Computed values

Pt-doped Rh Σ5 (210)[001] symmetric tilt grain boundary (fcc), optimal segregation site, A = 0.81 nm² per solute atom; r2SCAN meta-GGA; r_min(Pt–Rh) measured from the solute 2.78 angstrom; q_Bader of the Pt solute -0.35 e; V_Voronoi of the Pt solute 16.4 Å³